crystal & system & functional & remark & result \\
\hline
gas-phase dissociation GaMe2(SiCl3)⁻ → GaMe(SiCl3)⁻ + CH3 & - & ωB97M-V//ωB97X-D3(BJ) & not checked against measurements & dissociation energy at 0 K 1.87 eV \\
amorphous Al$_2$O$_3$ with 7.2 OH groups/nm² & surface O atom (bonded to H and 2 Al, and to Mg of the adsorbate; donating an H bond to O; 1.3 Å below the adsorbate-free surface's top heavy atom) beside intact adsorbed MgCp2, coverage 0.90 per nm² & r²SCAN ΔSCF on r²SCAN+rVV10 geometries & its lab check passed, but had no case like this; one small patch, and a learned potential made the glass; the surface is metastable, as it has a lower form; partly dissociated, with a bond stretched by over 18%; a bond of the surface opens & core-level O 1s binding energy (from the vacuum level of the adsorbate-free surface, calibrated to one measured line) 537.36 eV; core-level O 1s binding-energy shift (relative to the substrate's own line) 1.33 eV; initial-state part of the O 1s shift (relative to the substrate's own line) 0.94 eV; final-state (screening) part of the O 1s shift (relative to the substrate's own line) 0.39 eV \\